| Formula | Space group | Case | Theory | Remark | Result |
|---|---|---|---|---|---|
| formation of 2 NH2* from N2H4* on Ru(0001) at a precoverage of 5.9 CH3 nm⁻² | - | 1.02 nm² cell | harmonic transition-state theory on RPBE//rev-vdW-DF2 | - | log10(k1/s⁻¹), forward step, T = 200 °C 10.5; log10(k1/s⁻¹), forward step, T = 300 °C 10.9; log10(k1/s⁻¹), forward step, T = 400 °C 11.3; log10 of the reverse rate coefficient in s⁻¹ per surface site at 300 °C, for unit coverages of the reacting species -5.5 |
| otherwise passivated Si(001)-(2×1):H surface | - | reaction Ga(CH3)2* + H* → GaCH3* + CH4(g) (elimination from an adsorbed fragment; the group's CH3 leaves with the other site's H) at the two atoms of one dimer (Ge-Ga(CH3)2 and Ge-H), 2.36 nm² cell | transition-state theory on RPBE//r²SCAN+rVV10 | not checked against measurements | common logarithm of the barrier-crossing rate coefficient in s⁻¹ at 400 °C -0.8; common logarithm of the barrier-crossing rate coefficient in s⁻¹ at 600 °C 2.3; common logarithm of the barrier-crossing rate coefficient in s⁻¹ at 800 °C 4.2; common logarithm of the barrier-crossing rate coefficient in s⁻¹ at 1000 °C 5.5 |
| amorphous Ga2O3 | - | Ga atom (neighbours O at 1.79, 1.83, 1.86 and 2.03 Å; nearest metal Ga at 3.07 Å; 2.4 Å from the defect) at interstitial H (charge +1; as a hydroxyl; nearest metals Ga at 2.4 Å, Ga at 2.4 Å, Ga at 2.6 Å, Ga at 2.7 Å and Ga at 3.4 Å) | HSE06 ΔSCF on r²SCAN geometries | not checked against measurements; a learned potential made the glass; without the cell's charged background, about 0.2 eV higher per unit of positive charge | ΔEB(Ga 2p) with respect to the pristine-film Ga average 0.81 eV |
| the gas-phase dissociation Pt(OH)(acac)⁺ → Pt(OH)⁺ + acac | - | acac: acetylacetonato | ωB97M-V//ωB97X-D3(BJ) | not checked against measurements | D(0 K) 4.62 eV |
| solid Fe2(C2H4OSe2)(CO)6 (C2H4OSe2 has SMILES [Se-]COC[Se-]) | - | molecular crystal, space group P21, 2 formula units per primitive cell, an ordered model of a disordered crystal | rev-vdW-DF2 | this method missed its lab check on differences between like compounds; melting and decomposition are ignored; this method overstates metal-organics' vapor pressures, on average over tenfold; this functional's sublimation energies depend on the pseudopotentials | vapour pressure at 25 °C expressed as log₁₀(p/Pa) -0.7; vapour pressure at 75 °C expressed as log₁₀(p/Pa) 1.8; vapour pressure at 125 °C expressed as log₁₀(p/Pa) 3.7; temperature giving 1 Torr saturation vapor pressure over the solid 355 K |
| an O vacancy with added 2 H near the interface of amorphous La2O3 on amorphous HfO2 | - | 0.5 Å into the amorphous HfO2 from interface 1 | HISS | one site in one model; not checked against measurements | energy released on binding 2 free H atoms at constant charge 0 6.78 eV; energy released on binding 2 free H atoms at constant charge -1 6.64 eV; energy released on binding 2 free H atoms at constant charge -2 6.95 eV; energy required to remove 2 H as free atoms, with EF at the CBM of amorphous La2O3 6.95 eV |
| MoBr4_ad on the Si termination of tetragonal MoSi2(112) already bearing Cl adatoms at an areal density of 8.1 nm⁻² | - | 1.24 nm² cell | r²SCAN+rVV10//rev-vdW-DF2 | the layer has a lower arrangement that the search missed; may include a further rebuilding of the surface; a rough estimate, and no saddle | molecular penetration barrier of the covering layer, gas-phase reference 0.70 eV |
| HfS2, P-3m1 phase, with 4.17% of Hf replaced by Re (6.2 × 10^20 cm^-3) | - | bulk layered crystal, periodic array of neutral dopants, at the undoped r2SCAN+rVV10 lattice, no spin-orbit coupling | TASK on r²SCAN+rVV10 geometries | not checked against measurements; other states lie between the host-like edges | computed ΔEg on doping (host-like band edges) -0.042 eV |
| In-Ga-Zn oxide (amorphous, 1:1:2 metal atomic ratio) | - | Ga atom (bonded to 4 O; 2.37 Å from the defect) at interstitial H (charge -1; as a hydroxyl; nearest metals Ga at 2.3 Å, Ga at 2.4 Å, In at 2.8 Å, In at 2.8 Å and Zn at 2.9 Å) | r2SCAN | not checked against measurements; a learned potential made the glass; it may ionize in a larger cell; metals trap two of the electrons, and in HSE06 such forms are almost never as stable as charge +1; includes a lasting rearrangement of the glass; without the cell's charged background, about 0.2 eV higher per unit of positive charge; with the core hole its sign may differ | Ga 1s binding energy shift without final-state effects, relative to the Ga average in the defect-free film -0.17 eV; Ga 1s binding energy shift without final-state effects, relative to the same atom in the absence of the defect -0.06 eV |
| reaction of the OH⁻ anion with Zn(OH)(H2O)2–SH (model compound for ZnS) that cleaves the Zn–S linkage in water | - | 3 further explicit waters, etchant at 1 mol/L, hydrolysis | ωB97M-V/SMD//B3LYP-D4 | this method missed its lab check; includes the metal's uptake of water; the metal may hold too few waters | Eel(reactant complex) − Eel(separated reactants) -116.1 kJ mol⁻¹; electronic energy of the transition state relative to the separated reactants (Zn-O forms and Zn-S breaks) -55.6 kJ/mol; E_elec(PC) rel. to isolated reactants -62.4 kJ mol⁻¹ |
| initially bare GaN(10-10) surface at HBr coverage of 3.0 nm⁻² | - | 0.99 nm² cell | r²SCAN+rVV10 | from a provisional projection | ICOHP_avg,before of retained N–Ga back bonds for surface N that ends up bonded to 1 added H -7.05 eV; average N-Ga back-bond ICOHP after surface modification (unbroken bonds, surface N with 1 added H) -5.60 eV |
| alpha-Al2O3 | R-3c | interstitial Ta, net spin 1 μB at charge +2 and 2 μB at charge +1 | HSE06 | one charge is never the lowest (negative U); such values missed their lab check | E(q = +2, Req of q = +1) − E(q = +2, Req of q = +2) 1.10 eV; electron–phonon coupling strength (Huang–Rhys factor) in charge state +2, from the geometry of charge state +1 12; effective vibrational energy ħΩ of the charge +2 state along the +2/+1 configuration coordinate 82 meV; E(q = +1, Req of q = +2) − E(q = +1, Req of q = +1) 1.10 eV; electron–phonon coupling strength (Huang–Rhys factor) in charge state +1, from the geometry of charge state +2 12; effective vibrational energy ħΩ of the charge +1 state along the +2/+1 configuration coordinate 82 meV |
| amorphous In-Zn mixed oxide with a molar In-to-Zn ratio of 1:1 | - | Zn atom (neighbours O at 1.82, 1.90 and 1.93 Å; nearest metal In at 3.02 Å; 2.03 Å from the defect) at an O vacancy (charge +2; the missing O was bonded to 1 In and 2 Zn; nearest metals Zn at 2.0 Å, In at 2.1 Å, Zn at 2.4 Å, Zn at 3.4 Å and Zn at 3.4 Å) | r2SCAN | such values missed their lab check; a learned potential made the glass; includes a lasting rearrangement of the glass | QCC C_Q for Zn-67 55.2 MHz; electric-field-gradient (EFG) asymmetry η 0.49 |
| CHC(O)CHCO* → CC(O)CHCO* + H* on Rh(100) | - | - | RPBE//rev-vdW-DF2 | - | intrinsic activation energy of the surface step, from the adsorbed reactant 0.53 eV |
| substitutional Ga on the Si site near the interface of SiO2 on the polar faces of Al0.25Ga0.75N | - | 5.8 Å into the amorphous SiO2 from interface 2, the N face, (000-1), of Al0.25Ga0.75N against SiO2, at a site bonded to 4 O | HSE06 | one site in one model | net spin magnetic moment in charge state -1 0.00 μ_B; shortest bond length of the Ga atom, to O, charge state -1 1.805 angstrom; IAO charge of the Ga atom, charge state -1 1.23 e |
| protonolysis reaction W(CH3)5(NH2)(g) + NH3(g) → W(CH3)4(NH2)2(g) + CH4(g) | - | - | CCSD(T)//ωB97X-D3(BJ) | the same calculation in ωB97M-V missed its lab check on transition metals' reaction enthalpies | enthalpy of reaction at 298 K -102.0 kJ mol⁻¹ |